Compound	Case	Method	Remark	Log10 of the defect's diffusivity in cm²/s (charge +1, at 100 °C)	Log10 of the defect's diffusivity in cm²/s (charge +1, at 200 °C)	Log10 of the defect's diffusivity in cm²/s (charge +1, at 300 °C)	Log10 of the defect's diffusivity in cm²/s (charge +1, at 400 °C)
extra H atom placed interstitially in amorphous In-Ga-Sn-Zn oxide with In:Ga:Sn:Zn = 2:1:1:2	sample #3, 145 atoms	DD-PBE0 + transition-state theory with r²SCAN prefactors	a learned potential made the glass; the activation energy is too high, to judge by measurements on In-Ga-Zn oxides	-14.9	-12.1	-10.3	-9.0